First-principles data

When BiCl6Tm (space group C2) is calculated with r2SCAN+rVV10 shifted to the HSE06 gap (remark: 4f levels left out), the energy at which direct absorption first reaches 1 per micrometre is 5.07 eV, the computed excess of the optical onset over the energy gap is 0.04 eV, the energy at which direct absorption first reaches 10 per micrometre is 5.11 eV, the linear absorption coefficient (direct transitions, 589 nm) is 0.00 per μm and the photovoltaic efficiency limit of a 0.5 μm film from direct optical transitions is 0.0 %.
When Cs2F6KTi (space group Immm) is calculated with r2SCAN+U shifted to the HSE06 gap, the energy at which direct absorption first reaches 1 per micrometre is 7.45 eV, the computed excess of the optical onset over the energy gap is 4.19 eV, the energy at which direct absorption first reaches 10 per micrometre is 8.25 eV, the linear absorption coefficient (direct transitions, 589 nm) is 0.00 per μm and the photovoltaic efficiency limit of a 0.5 μm film from direct optical transitions is 0.2 %.
We ran r2SCAN shifted to the HSE06 gap on Cs4Mo4O16Th (space group P2/c) and found that its energy at which direct absorption first reaches 1 per micrometre is 5.27 eV, its computed excess of the optical onset over the energy gap is 0.12 eV, its energy at which direct absorption first reaches 10 per micrometre is 5.65 eV, its linear absorption coefficient (direct transitions, 589 nm) is 0.00 per μm and its photovoltaic efficiency limit of a 0.5 μm film from direct optical transitions is 0.0 %.
When Fe2O14P4Pb (space group P-1) is calculated with r2SCAN+U shifted to the HSE06 gap, the energy at which direct absorption first reaches 1 per micrometre is 3.86 eV, the computed excess of the optical onset over the energy gap is 0.13 eV, the energy at which direct absorption first reaches 10 per micrometre is 4.04 eV, the linear absorption coefficient (direct transitions, 589 nm) is 0.00 per μm and the photovoltaic efficiency limit of a 0.5 μm film from direct optical transitions is 0.2 %.
When MgTeO4 (space group P2/c) is calculated with r2SCAN shifted to the HSE06 gap, the energy at which direct absorption first reaches 1 per micrometre is 3.81 eV, the computed excess of the optical onset over the energy gap is 0.20 eV, the energy at which direct absorption first reaches 10 per micrometre is 4.72 eV, the linear absorption coefficient (direct transitions, 589 nm) is 0.00 per μm and the photovoltaic efficiency limit of a 0.5 μm film from direct optical transitions is 0.3 %.
We ran r2SCAN shifted to the HSE06 gap on F6RhTlZn (space group Imma) and found that its energy at which direct absorption first reaches 1 per micrometre is 3.94 eV, its computed excess of the optical onset over the energy gap is 0.31 eV, its energy at which direct absorption first reaches 10 per micrometre is 4.27 eV, its linear absorption coefficient (direct transitions, 589 nm) is 0.00 per μm and its photovoltaic efficiency limit of a 0.5 μm film from direct optical transitions is 0.1 %.
We ran r2SCAN+U shifted to the HSE06 gap on Rb2AgCoO4 (space group Amm2) and found that its energy at which direct absorption first reaches 1 per micrometre is 2.85 eV, its computed excess of the optical onset over the energy gap is 0.07 eV, its energy at which direct absorption first reaches 10 per micrometre is 3.71 eV, its linear absorption coefficient (direct transitions, 589 nm) is 0.00 per μm and its photovoltaic efficiency limit of a 0.5 μm film from direct optical transitions is 6.0 %.
When B15Bi2K7O30Sr (space group R32) is calculated with r2SCAN shifted to the HSE06 gap+SOC, the energy at which direct absorption first reaches 1 per micrometre is 4.57 eV, the computed excess of the optical onset over the energy gap is 0.03 eV, the energy at which direct absorption first reaches 10 per micrometre is 4.75 eV, the linear absorption coefficient (direct transitions, 589 nm) is 0.00 per μm and the photovoltaic efficiency limit of a 0.5 μm film from direct optical transitions is 0.0 %.
When tantalum pentafluoride (space group C2/c) is calculated with r2SCAN+rVV10 shifted to the HSE06 gap, the energy at which direct absorption first reaches 1 per micrometre is 7.50 eV, the computed excess of the optical onset over the energy gap is 0.20 eV, the energy at which direct absorption first reaches 10 per micrometre is 7.82 eV, the linear absorption coefficient (direct transitions, 589 nm) is 0.00 per μm and the photovoltaic efficiency limit of a 0.5 μm film from direct optical transitions is 0.0 %.
When BeF3Fr (space group Pnma) is calculated with r2SCAN shifted to the HSE06 gap, the energy at which direct absorption first reaches 1 per micrometre is 8.49 eV, the computed excess of the optical onset over the energy gap is 0.26 eV, the energy at which direct absorption first reaches 10 per micrometre is 9.41 eV, the linear absorption coefficient (direct transitions, 589 nm) is 0.00 per μm and the photovoltaic efficiency limit of a 0.5 μm film from direct optical transitions is 0.0 %.
We ran r2SCAN+rVV10 shifted to the HSE06 gap on H2ILiSe (space group Pmma) and found that its energy at which direct absorption first reaches 1 per micrometre is 4.61 eV, its computed excess of the optical onset over the energy gap is 0.35 eV, its energy at which direct absorption first reaches 10 per micrometre is 4.79 eV, its linear absorption coefficient (direct transitions, 589 nm) is 0.00 per μm and its photovoltaic efficiency limit of a 0.5 μm film from direct optical transitions is 0.0 %.
When BrCl3Gd2H2 (space group P3m1) is calculated with r2SCAN+rVV10 shifted to the HSE06 gap, the energy at which direct absorption first reaches 1 per micrometre is 5.25 eV, the computed excess of the optical onset over the energy gap is 0.14 eV, the energy at which direct absorption first reaches 10 per micrometre is 5.53 eV, the linear absorption coefficient (direct transitions, 589 nm) is 0.00 per μm and the photovoltaic efficiency limit of a 0.5 μm film from direct optical transitions is 0.0 %.
When F4NaRh (space group P2_1/c) is calculated with r2SCAN shifted to the HSE06 gap, the energy at which direct absorption first reaches 1 per micrometre is 3.49 eV, the computed excess of the optical onset over the energy gap is 0.11 eV, the energy at which direct absorption first reaches 10 per micrometre is 3.75 eV, the linear absorption coefficient (direct transitions, 589 nm) is 0.00 per μm and the photovoltaic efficiency limit of a 0.5 μm film from direct optical transitions is 1.4 %.
When Br6LaPbRb (space group P-31c) is calculated with r2SCAN+rVV10 shifted to the HSE06 gap, the energy at which direct absorption first reaches 1 per micrometre is 5.12 eV, the computed excess of the optical onset over the energy gap is 0.02 eV, the energy at which direct absorption first reaches 10 per micrometre is 5.65 eV, the linear absorption coefficient (direct transitions, 589 nm) is 0.00 per μm and the photovoltaic efficiency limit of a 0.5 μm film from direct optical transitions is 0.0 %.
When B4Mo3O12Pm (space group R32) is calculated with r2SCAN+U shifted to the HSE06 gap (remark: 4f levels left out), the energy at which direct absorption first reaches 1 per micrometre is 4.03 eV, the computed excess of the optical onset over the energy gap is 0.10 eV, the energy at which direct absorption first reaches 10 per micrometre is 4.45 eV, the linear absorption coefficient (direct transitions, 589 nm) is 0.00 per μm and the photovoltaic efficiency limit of a 0.5 μm film from direct optical transitions is 0.0 %.
When C9H10N4O3 (space group P-1) is calculated with r2SCAN+rVV10 shifted to the HSE06 gap, the energy at which direct absorption first reaches 1 per micrometre is 4.50 eV, the computed excess of the optical onset over the energy gap is 0.00 eV, the energy at which direct absorption first reaches 10 per micrometre is 4.60 eV, the linear absorption coefficient (direct transitions, 589 nm) is 0.00 per μm and the photovoltaic efficiency limit of a 0.5 μm film from direct optical transitions is 0.0 %.